Q: What does r2SCAN give for MgZn₃Al₂ [C2/c]?
A: The elastic constant (C11) is 98.4 GPa, the elastic constant (C12) is 58.5 GPa, the elastic constant (C13) is 63.8 GPa, the elastic constant (C22) is 97.4 GPa, the elastic constant (C23) is 63.0 GPa and the elastic constant (C33) is 105 GPa.

Task: estimate the r2SCAN result for ZrMoC2 [R-3m].
Answer: elastic constant (C11) 540 GPa, elastic constant (C12) 155 GPa, elastic constant (C13) 167 GPa, elastic constant (C33) 541 GPa, elastic constant (C44) 223 GPa and elastic constant (C14) 34.4 GPa

Q: What does r2SCAN give for Sr3CaSi8 [R32]?
A: The elastic constant (C11) is 115 GPa, the elastic constant (C12) is 42.8 GPa, the elastic constant (C13) is 35.1 GPa, the elastic constant (C33) is 129 GPa, the elastic constant (C44) is 31.1 GPa and the elastic constant (C14) is -14.8 GPa.

Q: What does r2SCAN+rVV10 give for AsSeS [C2/m]?
A: The elastic constant (C44) is 13.9 GPa, the elastic constant (C55) is 6.6 GPa, the elastic constant (C66) is 9.6 GPa, the elastic constant (C15) is -3.1 GPa, the elastic constant (C25) is 3.0 GPa and the elastic constant (C35) is 2.7 GPa.

Task: estimate the r2SCAN result for Ca₃Au₈Al₃ [C2/m].
Answer: elastic constant (C44) 38.9 GPa, elastic constant (C55) 23.5 GPa, elastic constant (C66) 26.5 GPa, elastic constant (C15) -15.0 GPa, elastic constant (C25) 2.8 GPa and elastic constant (C35) -9.7 GPa

Task: estimate the r2SCAN result for Zr₂Ni [C2/m].
Answer: elastic constant (C44) 46.9 GPa, elastic constant (C55) 58.6 GPa, elastic constant (C66) 30.8 GPa, elastic constant (C15) -4.0 GPa, elastic constant (C25) 3.3 GPa and elastic constant (C35) 12.8 GPa

Q: What does r2SCAN give for LaAuGa₄ [P2₁/m]?
A: The elastic constant (C11) is 134 GPa, the elastic constant (C12) is 69.5 GPa, the elastic constant (C13) is 47.8 GPa, the elastic constant (C22) is 115 GPa, the elastic constant (C23) is 38.2 GPa and the elastic constant (C33) is 133 GPa.

Task: estimate the r2SCAN result for Ti4CrGa3 [I4/mmm].
Answer: elastic constant (C11) 240 GPa, elastic constant (C12) 53.2 GPa, elastic constant (C13) 133 GPa, elastic constant (C33) 160 GPa, elastic constant (C44) 91.0 GPa and elastic constant (C66) 11.9 GPa

Q: What does r2SCAN+U give for Mo₉O₂₆ [P2/c]?
A: The elastic constant (C11) is 257 GPa, the elastic constant (C12) is 61.6 GPa, the elastic constant (C13) is 102 GPa, the elastic constant (C22) is 99.6 GPa, the elastic constant (C23) is 52.4 GPa and the elastic constant (C33) is 206 GPa.

Task: estimate the r2SCAN result for Sc6AsSe5 [C2/m].
Answer: elastic constant (C46) 22.7 GPa

Q: What does r2SCAN give for HoRuB₂ [Pnma]?
A: The elastic constant (C44) is 140 GPa, the elastic constant (C55) is 128 GPa and the elastic constant (C66) is 97.0 GPa.

Task: estimate the r2SCAN result for Hf₂TiIrAu₂Al₃ [Amm2].
Answer: elastic constant (C44) 66.5 GPa, elastic constant (C55) 96.3 GPa and elastic constant (C66) 105 GPa